{"compound": "the gas-phase dissociative electron attachment e⁻ + InOI → InI + O⁻", "method": "B2GP-PLYP-D3(BJ)//ωB97X-D3(BJ)", "remark": "not checked against measurements", "thermochemical threshold energy at 0 K [eV]": 0.98}
{"compound": "SiH3CH3_ads → SiH2CH3_ads + H_ads on silicon-terminated Mo3Si(110)", "method": "r2SCAN+rVV10//rev-vdW-DF2", "remark": "not checked against measurements", "reaction energy (each species adsorbed separately) [eV]": -0.05}
{"compound": "aqueous cleavage of the Ge-S bond of Ge(OH)3-SGeH3 (a cluster model of sulfur-passivated germanium) by HCl", "system": "3 additional explicit water molecules, 1 M preassociated etchant, associative pathway", "method": "r2SCAN-D4/SMD//B3LYP-D4", "remark": "this method missed its lab check", "Gibbs energy of the reactant complex relative to the separated reactants (25 °C) [kJ/mol]": 7.8, "Gibbs energy of the first transition state relative to the separated reactants (Ge-Cl forms and H transfer, 25 °C) [kJ/mol]": 66.7, "Gibbs energy of the intermediate relative to the separated reactants (adduct, 25 °C) [kJ/mol]": 68.3, "Gibbs energy of the product complex relative to the separated reactants (25 °C) [kJ/mol]": 33.0}
{"compound": "gaseous MoOF4", "system": "name: tetrafluorooxomolybdenum", "method": "ωB97X-D3(BJ)", "Mo-O distance [Å]": 1.632, "Mo-F distance (center to ligand) [Å]": 1.835, "smallest F-Mo-F angle [degrees]": 86, "largest F-Mo-F angle [degrees]": 149, "F-Mo-O angle [degrees]": 105}
{"compound": "gaseous SiMe3(NH2)", "system": "name: aminotrimethylsilane", "method": "ωB97M-V without VV10//ωB97X-D3(BJ)", "dipole moment [D]": 0.72}
{"compound": "gallium monophosphide", "space_group": "#216", "system": "1/2[1-10](111) slip, shuffle set, n = 10×10²⁰ cm⁻³", "method": "r2SCAN", "remark": "not checked against measurements", "unstable stacking fault energy (also relaxed sideways) [mJ/m²]": 1097, "fraction of the slip at the energy's maximum (also relaxed sideways)": 0.5}
{"compound": "the product complex of the gas-phase ligand exchange TaI5 + Al(CH3)3 → Ta(CH3)I4 + Al(CH3)2I", "system": "singlet", "method": "ωB97M-V//ωB97X-D3(BJ)", "remark": "not checked against measurements", "enthalpy at 298 K relative to the separated reactants [kJ/mol]": -110.2}
{"compound": "*CH3CHCH2 → *CH3CHCH + *H on t-MoSi2(112) (tetragonal phase, Si-terminated)", "method": "harmonic transition-state theory on r2SCAN+rVV10//rev-vdW-DF2", "remark": "the same calculation in rev-vdW-DF2 missed its lab check on barriers; the surface itself rearranges", "log10 of the forward rate constant in s⁻¹ (200 °C)": 0.8, "log10 of the forward rate constant in s⁻¹ (300 °C)": 2.9, "log10 of the forward rate constant in s⁻¹ (400 °C)": 4.4, "log10 of the backward rate constant in s⁻¹ (300 °C, per site at unit coverages)": 1.3, "log10 of the reaction probability per collision from the gas (300 °C)": -2.8}
{"compound": "a-In–Ga–Zn–O with cation ratio In:Ga:Zn = 2:3:1", "system": "In atom (bonded to 6 O at 2.06 to 2.31 Å), defect-free, melt-quenched sample 2", "method": "r2SCAN with semicore states", "remark": "such values missed their lab check, which had only other elements; a learned potential made the glass; the sign means little, as η is near 1", "quadrupole coupling C_Q of ¹¹⁵In [MHz]": -216}
{"compound": "RuAl (110) surface, bare before adsorption, with 8.0 × 10¹⁴ Br atoms/cm² adsorbed", "system": "removal of one surface atom as RuBr4(g), lateral cell area of 1.00 nm²", "method": "r2SCAN+rVV10", "remark": "not checked against measurements; an upper bound; r2SCAN+rVV10's magnetism here may be an artefact", "removal energy (at the easiest site found, with any ligands taken from the surface) [eV]": 8.19}
{"compound": "O-site F in amorphous In-Zn mixed oxide ([In]:[Zn] = 2:1)", "system": "on a threefold-coordinated O site with In neighbors at 2.04, 2.05 and 2.11 Å in the pristine host", "method": "HSE06", "remark": "a learned potential made the glass; not checked against measurements; one site in one model; the ion has left its site, so it's more like an interstitial near a neutral vacancy", "transition level below conduction band (+1/-1) [eV]": -1.01}
{"compound": "wurtzite Al0.83Sc0.17N doped with 12.5% Gd on the cation sites", "system": "0 GPa, Al34Sc8Gd6N48 quasirandom supercell, single configuration, one polar domain", "method": "r2SCAN", "remark": "the same calculation in r2SCAN+rVV10 missed its lab check", "piezoelectric constant d33 [pm/V]": 14.8, "piezoelectric constant d31 [pm/V]": -5.8, "piezoelectric constant d15 [pm/V]": -3.3, "piezoelectric constant d33,f of a clamped film (along c) [pm/V]": 8.76}
{"compound": "bare TiN(100) surface", "system": "reaction Hf(NMe2)4 → Hf(NMe2)3* + NMe2* (Hf(NMe2)4 = tetrakis(dimethylamido)hafnium), lateral cell area: 1.16 nm²", "method": "r2SCAN+rVV10", "remark": "not checked against measurements", "reaction energy (from the separated reactants to the adsorbed products) [eV]": -2.35}
{"compound": "La,Sc-codoped t-HfO2 (P42/nmc) with 3.12% La and 3.12% Sc on the cation sublattice and 1.56% of O sites vacant for charge compensation", "system": "0 GPa, Hf30LaScO63 quasirandom supercell, single configuration", "method": "r2SCAN+rVV10", "remark": "the tetragonal cell is distorted, and is tetragonal only on average", "effective coordination number of La": 7.9, "mean bond length of La [Å]": 2.478, "effective coordination number of Hf": 6.6, "mean bond length of Hf [Å]": 2.131, "effective coordination number of Sc": 7.6, "mean bond length of Sc [Å]": 2.228}
{"compound": "4H-SiC (P63mc) with Ge on 6.25% of the C sites (3.0×10²¹ cm⁻³)", "system": "periodic array of neutral dopants, site beside 4 Si (hexagonal), at the undoped r2SCAN lattice, site symmetry 3m, no spin-orbit coupling", "method": "TASK on r2SCAN geometries", "remark": "not checked against measurements; another form is close in energy, and other methods may prefer it; the valence band edge is ill-defined", "shift on doping of the lowest level into which the valence band edge splits [eV]": -0.331, "spectral weight of the lowest level into which the valence band edge splits [%]": 63, "shift on doping of the second-lowest level into which the valence band edge splits [eV]": 1.598, "spectral weight of the second-lowest level into which the valence band edge splits [%]": 30}
{"compound": "gas-phase dissociative ionization e⁻ + ZnMe(NiPr2) → ZnMe + NiPr2⁺ (rearranged) + 2 e⁻", "method": "ωB97M-V//ωB97X-D3(BJ)", "remark": "not checked against measurements", "thermochemical threshold energy at 0 K [eV]": 8.20}
{"compound": "a-In–Ga–Zn–O with cation ratio In:Ga:Zn = 3:1:2", "system": "In atom (with a share of the trapped electrons; neighbours O at 2.15, 2.27, 2.29 and 2.35 Å; nearest metal Zn at 2.70 Å; 1.93 Å from the defect) at an O vacancy (charge 0; the missing O was bonded to 3 In and 1 Zn; nearest metals Zn at 1.6 Å, In at 1.9 Å, In at 2.5 Å, In at 2.9 Å and In at 3.1 Å)", "method": "r2SCAN", "remark": "a learned potential made the glass; it may ionize in a larger cell", "gain of s electrons in the atom's sphere (relative to the same atom without the defect)": 0.15}
{"compound": "one H substituting for O in amorphous In-Ga-Zn oxide (In:Ga:Zn = 1:3:6)", "system": "defect charge -1, H bridging Ga and Zn at 1.56 and 2.20 Å respectively, H to nearest O 2.50 Å", "method": "r2SCAN", "remark": "a learned potential made the glass; this method's wavenumbers just missed their lab check", "highest harmonic wavenumber of H [cm-1]": 1906, "Bader charge of H [e]": -0.43}
{"compound": "amorphous InZnO_x (In/Zn = 1/3)", "system": "O atom (bonded to 2 In and 2 Zn; 3.78 Å from the defect) at an O vacancy (charge 0; the missing O was bonded to 1 In and 3 Zn; nearest metals In at 1.7 Å, Zn at 1.8 Å, Zn at 1.9 Å, Zn at 2.3 Å and Zn at 3.4 Å)", "method": "LAK on r2SCAN geometries", "remark": "such values missed their lab check; a learned potential made the glass", "quadrupole coupling C_Q of ¹⁷O [MHz]": -1.57}
{"compound": "isolated TiO2(001) slab of 6 cation layers cleaved from bulk anatase (I41/amd)", "system": "2 by 2 cell, top and bottom faces each with 2 × (peroxidic O added) per 57 Å² cell", "method": "LDA on r2SCAN+rVV10 geometries", "remark": "not checked against measurements; these methods wrongly put other TiO2 phases below rutile", "energy relative to the bulk rutile (P42/mnm) phase and free O2 at 0 K [meV per cation]": 285.7, "energy of the crystal that it was cut from relative to the bulk rutile (P42/mnm) phase [meV per cation]": -35.8}
{"compound": "monoclinic HfO2", "space_group": "P21/c", "system": "B on O's site, on the 4e site with 3 Hf + 1 O neighbours at a mean 2.19 Å", "method": "DD-RSH-CAM", "distance from the B atom to its nearest neighbour, O (charge +5) [Å]": 1.41, "displacement of the B atom from the lattice site (charge +5) [Å]": 2.23, "distance from the B atom to its nearest neighbour, O (charge +3) [Å]": 1.47, "displacement of the B atom from the lattice site (charge +3) [Å]": 1.38, "distance from the B atom to its nearest neighbour, O (charge +1) [Å]": 1.54, "displacement of the B atom from the lattice site (charge +1) [Å]": 1.37}
{"compound": "molybdenite (moly disulfide)", "space_group": "#194", "system": "platinum incorporated on the molybdenum sublattice (PtMo), atoms exchanged with reservoirs of the pure elements", "method": "rev-vdW-DF2 with HSE06 band edges", "remark": "not checked against measurements", "formation energy with Fermi level in mid gap [eV]": 4.85, "most stable charge with Fermi level in mid gap [e]": -1}
{"compound": "molybdenum monophosphide", "space_group": "#187", "system": "freestanding 0.84-nm-thick (10-10)-oriented thin film, 6-atomic-layer slab with inequivalent surfaces, ordered N overlayer adsorbed on the P-terminated top at a coverage of 9.7 atoms nm⁻², current in the [0001] direction at 300 K, from atomic-sphere projections", "method": "r2SCAN", "remark": "the adsorbed layer is unstable against desorbing as molecules", "share of the ballistic conductance (layer 6 from the top, Mo) [%]": 35.3}
{"compound": "Cl at the Σ19 (116)[1-10] symmetric tilt grain boundary in bcc Mo", "system": "1 solute atom per 0.61 nm²", "method": "r2SCAN", "remark": "not checked against measurements", "free-surface segregation energy from a substitutional site in bulk Mo (negative if bound) (solute left where the cleavage finds it) [eV]": -6.51}